Formula; Space group; System; Theory; Result
monoclinic CrCoP2; P21/m; point defect Fe_Co, 12.5% Fe-doped; LDA; N(E) within ~0.4 eV of EF 0.669 states/eV per atom
hexagonal Nb3Te4; P63/m; point defect Au_Nb, 16.7% Au-doped; PBEsol; N(E) within ~0.4 eV of EF 0.495 states/eV per atom
tetragonal Ru4Mn2Sc3Hf3; I4/mmm; -; vdW-DF2; "N(E) within ~0.4 eV of EF 0.768 states/eV per atom; spin polarization near the Fermi level -47.76 %; maximum local spin moment 1.463 μ_B"
tetragonal Mo5TiN6; I4/mmm; -; LDA; N(E) within ~0.4 eV of EF 0.348 states/eV per atom
Ni3Cu2Ga; C2/m; -; WC; N(E) within ~0.4 eV of EF 0.513 states/eV per atom
hexagonal SnY4N2S; P-6m2; -; HSE06; N(E) within ~0.4 eV of EF 0.281 states/eV per atom
tetragonal Ta3B2; P4/mbm; -; PBEsol; N(E) within ~0.4 eV of EF 0.284 states/eV per atom
tetragonal Ni3CoFe6; P4mm; point defect Pt_Ni (site 3 of 3), 8.33% Pt-doped; r2SCAN+rVV10; "N(E) within ~0.4 eV of EF 0.709 states/eV per atom; spin polarization near the Fermi level -64.92 %; total magnetization of the cell 82.45 μ_B; maximum local spin moment 2.985 μ_B"